crystal	symmetry	system	method	remark	energy of formation [eV]
magnesium gold fluoride MgAuF5	P-1, #2	neutral magnesium self-interstitial (Mg(i)), 28-atom cell, from the pure elements	hybrid DFT (HSE06)	doubtful: it includes the strain energy of another functional's geometry	-5.28